Computed values

We ran HSE06 on r²SCAN geometries on AlSb (F-43m) with Cd on 6.25% of the Al sites (1.1×10²¹ cm⁻³) (periodic array of neutral dopants, at the undoped r2SCAN+rVV10 lattice, no spin-orbit coupling) (remark: not checked against measurements) and found that its energy of the conduction valley at L relative to the band edge (undoped host) is 0.191 eV, its change on doping in the energy of the conduction valley at L relative to the band edge is 0.027 eV, its energy of the conduction valley at Γ relative to the band edge (undoped host) is 0.524 eV and its change on doping in the energy of the conduction valley at Γ relative to the band edge is 0.028 eV.
We ran TASK on r²SCAN geometries on heavily doped GaSb (F-43m) with 3.12% substitution of Ga by Ge ([Ge] = 5.5×10²⁰ cm⁻³) (periodically arranged neutral impurities, cell dimensions from r2SCAN+rVV10 for the undoped crystal, no spin-orbit interaction) (remark: not checked against measurements) and found that its energy of the conduction valley at L relative to the band edge (undoped host) is 0.225 eV, its change on doping in the energy of the conduction valley at L relative to the band edge is 0.012 eV, its energy of the conduction valley at 0.81 of the way from Γ to X relative to the band edge (undoped host) is 0.684 eV and its change on doping in the energy of the conduction valley at 0.81 of the way from Γ to X relative to the band edge is 0.044 eV.
We ran HSE06 on r²SCAN geometries on heavily doped GaP (F-43m) with 3.12% substitution of Ga by Zn ([Zn] = 7.7×10²⁰ cm⁻³) (regularly spaced neutral dopants, constrained to the pristine r2SCAN cell, no SO coupling) (remark: not checked against measurements) and found that its energy of the conduction valley at L relative to the band edge (undoped host) is 0.240 eV, its change on doping in the energy of the conduction valley at L relative to the band edge is -0.008 eV, its energy of the conduction valley at Γ relative to the band edge (undoped host) is 0.508 eV and its change on doping in the energy of the conduction valley at Γ relative to the band edge is 0.002 eV.
When heavily doped GaSb (F-43m) with 3.12% substitution of Ga by Ca ([Ca] = 5.5×10²⁰ cm⁻³) (periodic array of neutral dopants, undoped r2SCAN+rVV10 lattice, site symmetry 3m, no SOC) is calculated with r2SCAN meta-GGA (remark: not checked against measurements; another form is close in energy, and other methods may prefer it), the energy of the conduction valley at L relative to the band edge (undoped host) is 0.194 eV, the change on doping in the energy of the conduction valley at L relative to the band edge is -0.057 eV, the energy of the conduction valley at 0.81 of the way from Γ to X relative to the band edge (undoped host) is 0.557 eV and the change on doping in the energy of the conduction valley at 0.81 of the way from Γ to X relative to the band edge is -0.129 eV.